crystal & symmetry & theory & result \\
\hline
tetragonal VMo2 & I4/mmm & r2SCAN & interband ε2 (3 eV) 21; interband ε2 (5 eV) 19 \\
BaSc4Al5 & P4/mmm & r2SCAN & interband ε2 (0.5 eV) 28; interband ε2 (0.75 eV) 26; interband ε2 (1 eV) 28; interband ε2 (1.25 eV) 31; interband ε2 (1.5 eV) 29; interband ε2 (2 eV) 24 \\
monoclinic IrPd2Pt3 & C2/m & r2SCAN & interband ε2 (3 eV) 12; interband ε2 (5 eV) 4.4 \\
tetragonal HfPd9Ga2 & P4/mmm & r2SCAN & interband ε2 (0.5 eV) 48; interband ε2 (0.75 eV) 46; interband ε2 (1 eV) 35; interband ε2 (1.25 eV) 26; interband ε2 (1.5 eV) 25; interband ε2 (2 eV) 32 \\
monoclinic Ba2AgZn3 & Cm & r2SCAN & interband ε2 (3 eV) 7.3; interband ε2 (5 eV) 3.7 \\
cubic ScZrCo4 & F-43m & r2SCAN & interband ε2 (3 eV) 18; interband ε2 (5 eV) 9.0 \\
cubic Mg3Ni20P6 & Fm-3m & r2SCAN & interband ε2 (0.5 eV) 73; interband ε2 (0.75 eV) 52; interband ε2 (1 eV) 50; interband ε2 (1.25 eV) 37; interband ε2 (1.5 eV) 29; interband ε2 (2 eV) 14 \\
tetragonal In3Sn & I4/mmm & r2SCAN & interband ε2 (0.5 eV) 130; interband ε2 (0.75 eV) 55; interband ε2 (1 eV) 29; interband ε2 (1.25 eV) 26; interband ε2 (1.5 eV) 33; interband ε2 (2 eV) 18 \\
tetragonal Ta2Ni9Zn & P4/mmm & r2SCAN & interband ε2 (3 eV) 22; interband ε2 (5 eV) 8.2 \\
trigonal Zr4CSb2N & P-3m1 & r2SCAN & interband ε2 (3 eV) 14; interband ε2 (5 eV) 9.3 \\
hexagonal Sc3RuGa3Si2 & P-62m & r2SCAN & interband ε2 (3 eV) 20; interband ε2 (5 eV) 11 \\
CaMgPt2Ga4 & Amm2 & r2SCAN & interband ε2 (0.5 eV) 71; interband ε2 (0.75 eV) 41; interband ε2 (1 eV) 29; interband ε2 (1.25 eV) 29; interband ε2 (1.5 eV) 22; interband ε2 (2 eV) 17 \\
tetragonal Y3MgNi2 & P4/mmm & r2SCAN & interband ε2 (0.5 eV) 51; interband ε2 (0.75 eV) 35; interband ε2 (1 eV) 21; interband ε2 (1.25 eV) 13; interband ε2 (1.5 eV) 12; interband ε2 (2 eV) 12 \\
tetragonal AgPdF4 & I4/mcm & r2SCAN & interband ε2 (3 eV) 0.47; interband ε2 (5 eV) 1.8 \\
orthorhombic AuSnSe & Pnma & r2SCAN+rVV10 & interband ε2 (0.5 eV) 19; interband ε2 (0.75 eV) 21; interband ε2 (1 eV) 26; interband ε2 (1.25 eV) 25; interband ε2 (1.5 eV) 21; interband ε2 (2 eV) 22 \\
tetragonal Ba5Mg4Zn4 & I4/m & r2SCAN & interband ε2 (0.5 eV) 77; interband ε2 (0.75 eV) 51; interband ε2 (1 eV) 37; interband ε2 (1.25 eV) 25; interband ε2 (1.5 eV) 20; interband ε2 (2 eV) 12 \\
monoclinic NbMo4 & C2/m & r2SCAN & interband ε2 (0.5 eV) 33; interband ε2 (0.75 eV) 24; interband ε2 (1 eV) 32; interband ε2 (1.25 eV) 35; interband ε2 (1.5 eV) 34; interband ε2 (2 eV) 28 \\
La2SnBi4 & I4/mmm & r2SCAN+rVV10 & interband ε2 (0.5 eV) 94; interband ε2 (0.75 eV) 44; interband ε2 (1 eV) 28; interband ε2 (1.25 eV) 22; interband ε2 (1.5 eV) 16; interband ε2 (2 eV) 15 \\
Ti4C2BiAs & P-6m2 & r2SCAN & interband ε2 (3 eV) 13; interband ε2 (5 eV) 13 \\
monoclinic Ca8Mg2Pd & C2/m & r2SCAN & interband ε2 (3 eV) 3.6; interband ε2 (5 eV) 3.0 \\
LaRu2Zn2C & P4/mmm & r2SCAN & interband ε2 (3 eV) 11; interband ε2 (5 eV) 5.8 \\
Ba2Ag4AuZn3 & P-4m2 & r2SCAN & interband ε2 (3 eV) 3.9; interband ε2 (5 eV) 3.9 \\
orthorhombic WPt6Cu5 & Cmmm & r2SCAN & interband ε2 (3 eV) 18; interband ε2 (5 eV) 6.5 \\
tetragonal Zr4InSi & P4/mcc & r2SCAN & interband ε2 (0.5 eV) 64; interband ε2 (0.75 eV) 37; interband ε2 (1 eV) 35; interband ε2 (1.25 eV) 28; interband ε2 (1.5 eV) 20; interband ε2 (2 eV) 18 \\